Computed values

| Formula | Symmetry | System | Method | Remark | Result | experimental value |
|---|---|---|---|---|---|---|
| free-standing α-Ga₂O₃(101̄0) slab (corundum, R3̄c) with 10 cation layers | - | indexed on a 5.0 × 5.0 × 13.4 Å cell, with 3 HF taken up on each face per 67 Å² cell | PBEsol on r²SCAN+rVV10 geometries | not checked against measurements | surface energy (mean of both faces, relative to the crystal and free HF at 0 K) 0.30 J/m^2; energy relative to the bulk β (C2/m) phase and free HF at 0 K 87.4 meV per cation; ΔE_bulk of the parent phase relative to β (C2/m) 24.7 meV per cation; [E(slab + n HF) − E(bare slab) − n E(HF)]/n -1.814 eV | - |
| a free-standing (100) film of 8 cation layers cut from rock salt (Fm-3m) ZnO | - | 2×2 cell, with 2 H2O taken up on each face per 36 Å² cell | r²SCAN on r²SCAN+rVV10 geometries | the same calculation in r2SCAN+rVV10 missed its lab check | surface energy (mean of both faces, relative to the crystal and free H2O at 0 K) 0.23 J/m^2; [E(slab + n H₂O) − E(bare slab) − n E(H₂O)]/n -0.666 eV | - |
| t-ZrO₂ (001) slab in vacuum (P42/nmc, 6 cation layers) | - | indexed on a 3.6 × 3.6 × 5.2 Å cell, 2×1 cell, bare | LDA on r²SCAN+rVV10 geometries | not checked against measurements; it may have no barrier to the lower form; only metastable | surface energy (mean of both faces) 1.67 J/m^2; E − E(bulk monoclinic P21/c) 502.8 meV per cation; unsigned vacuum potential jump ΔV_vac between opposite faces 0.00 eV | - |
| Ni(112) slab | No. 225 | unreconstructed, vicinal to (111) | DFT-PBEsol | not checked against measurements | surface energy 2.66 J/m^2 | Ni (Fm-3m): mean surface energy = 2.28 J/m² (solid-vapor surface) |
| a free-standing (100) film of 8 cation layers cut from anatase (I41/amd) TiO2 | - | 2×1 cell, with 3 × (O added as a peroxide) on each face per 72 Å² cell | LDA on r²SCAN+rVV10 geometries | not checked against measurements | surface energy (mean of both faces, relative to the crystal and free O2 at 0 K) 1.05 J/m^2; surface peroxide formation energy E_f per extra O atom (bare slab reference, O₂ reservoir, negative if favorable) 0.216 eV; unsigned vacuum potential jump ΔV_vac between opposite faces 0.00 eV | - |
| t-HfO₂ (112) slab in vacuum (P42/nmc, 7 cation layers) | - | indexed on a 3.6 × 3.6 × 5.2 Å cell, bare | PBEsol on r²SCAN+rVV10 geometries | not checked against measurements | surface energy (mean of both faces) 1.59 J/m^2; unsigned vacuum potential jump ΔV_vac between opposite faces 0.00 eV | - |
| Pt | No. 225 | (3 1̄ 1) face, unreconstructed, vicinal to (100) | DFT-PBEsol | not checked against measurements | surface energy 2.20 J/m^2 | - |
| nonpolar o-phase (Pbcn) Hf₀.₅Zr₀.₅O₂ (111) film with 2 layers of metal ions and vacuum on both sides | - | indexed on a 4.9 × 5.7 × 5.2 Å cell, Hf and Zr in alternate planes, bare | one-shot HSE06 on r²SCAN+rVV10 orbitals and geometries | not checked against measurements; it may have no barrier to the lower form; only metastable | surface energy (mean of both faces) 1.27 J/m^2 | - |
| Rh(210) slab | No. 225 | unreconstructed, vicinal to (110) | LDA on rescaled PBEsol geometries | not checked against measurements | surface energy 3.26 J/m^2 | - |
| Ir(210) slab | No. 225 | unreconstructed, vicinal to (110) | RPBE on rescaled PBEsol geometries | not checked against measurements | surface energy 2.79 J/m^2 | - |
| unsupported (101) slab of rutile GeO₂ (space group P42/mnm) containing 6 cation layers | - | 2×1 cell, with 1 × (O replaced by 2 Cl) on each face per 46 Å² cell | r²SCAN on r²SCAN+rVV10 geometries | not checked against measurements | surface energy (mean of both faces, relative to the crystal and free HCl and H2O at 0 K) 1.30 J/m^2; ΔE vs. bulk rutile (P42/mnm) and free HCl, H₂O, 0 K 312.2 meV per cation; reaction energy relative to the bare film per O replaced by 2 Cl, consuming HCl and releasing H₂O (negative if favorable) -1.434 eV; unsigned vacuum potential jump ΔV_vac between opposite faces 0.05 eV | - |
| a free-standing (100) film of 6 cation layers cut from cubic (fluorite, Fm-3m) CeO2 | - | with 1 × (O replaced by 2 Cl) on each face per 29 Å² cell | PBEsol on r²SCAN+rVV10 geometries | not checked against measurements | surface energy (mean of both faces, relative to the crystal and free HCl and H2O at 0 K) 0.55 J/m^2; energy relative to the bulk cubic (fluorite, Fm-3m) phase and free HCl and H2O at 0 K 167.2 meV per cation; reaction energy relative to the bare film per O replaced by 2 Cl, consuming HCl and releasing H₂O (negative if favorable) -2.009 eV; unsigned vacuum potential jump ΔV_vac between opposite faces 0.00 eV | - |